First-principles data

| Formula | Space group | Case | Theory | Result |
|---|---|---|---|---|
| Ti3AlC | #166 | bismuth substitutional on titanium (Bi_Ti), sublattice concentration 1/21 | LDA | density of states within about 0.4 eV of the Fermi level 0.790 states/eV per atom |
| Mg3Y3IrPt2 | #157 | neutral iridium self-interstitial (Ir_i), 27-atom host supercell | r2SCAN+rVV10 | density of states within about 0.4 eV of the Fermi level 0.563 states/eV per atom |
| TaMoRuCoRh4 | #38 | - | SOGGA | density of states within about 0.4 eV of the Fermi level 0.728 states/eV per atom; energy of mixing from TaMoRuCo5 and TaMoRuRh5 in the Amm2 structure 17.83 meV/atom |
| NbW3Se6Te2 | #6 | - | r²SCAN | density of states within about 0.4 eV of the Fermi level 0.272 states/eV per atom |
| MoPt2Cu | #123 | rhenium substitutional on molybdenum (Re_Mo), sublattice concentration 1/8 | r²SCAN | density of states within about 0.4 eV of the Fermi level 0.554 states/eV per atom |
| Zr7C3N4 | Cm | neutral C vacancy (site 2 of 3), 42-atom cell | SOGGA | density of states within about 0.4 eV of the Fermi level 0.271 states/eV per atom |
| Pd2Sn3 | #194 | indium substitutional on palladium (In_Pd), sublattice concentration 1/12 | vdW-DF-cx | density of states within about 0.4 eV of the Fermi level 0.392 states/eV per atom |
| ordered BaIrAl0.5In3.5 | #10 | - | r²SCAN | density of states within about 0.4 eV of the Fermi level 0.316 states/eV per atom; energy of mixing from BaIrIn4 and BaIrAl4 in the Pmma structure -34.32 meV/atom |
| Ca2Ni12P7 | #174 | tellurium substitutional on phosphorus (Te_P) (9-fold site), sublattice concentration 1/14 | HSE06 | density of states within about 0.4 eV of the Fermi level 0.359 states/eV per atom |
| Mg3Pt3Zn2 | #193 | - | r2SCAN+SOC | density of states within about 0.4 eV of the Fermi level 0.344 states/eV per atom |
| Mo3Cu4Al4 | #8 | gold substitutional on copper (Au_Cu) (site 4 of 4), sublattice concentration 1/12 | r2SCAN+rVV10 | density of states within about 0.4 eV of the Fermi level 0.488 states/eV per atom |
| Y2Ir3Rh | #166 | - | PBEsol | density of states within about 0.4 eV of the Fermi level 0.740 states/eV per atom |